DFT results

zircon-type ScVO4 (No. 141), (110)-plane biaxial strain: -3% / MACE-MPA-0 (machine-learned potential) / energy relative to the unstrained cell 15.45 meV/atom / mean in-plane stress, positive in tension -6.908 GPa
Li6UO6 (No. 166), (0001)-plane biaxial strain: +1% / PET-MAD-S 1.6 (machine-learned potential) / energy relative to the unstrained cell 1.308 meV/atom / mean in-plane stress, positive in tension 1.797 GPa